Computed values

r2SCAN with half a core hole predicts that the mean spectrum of 8 random O atoms in amorphous In-Zn oxide (In:Zn = 1:3) (defect-free, quenched sample 2, 1 eV broadening, energy scale calibrated to ZnO's measured peak) (remark: such values missed their lab check; a learned potential made the glass) has an E_onset (O K-edge, σ = 0.25 Mb) of 531.48 eV, an absorption-weighted mean photon energy ⟨E⟩ at the O K edge from 528 to 548 eV of 538.66 eV, an O K-edge XAS peak position (1st of 2 peaks) of 534.6 eV and an O K-edge absorption peak energy (2nd of 2 peaks) of 537.6 eV.